First-principles data

| Formula | Theory | Formation energy [eV/atom] |
|---|---|---|
| CaFe2O4-type strontium yttrium oxide | r²SCAN | -3.63 |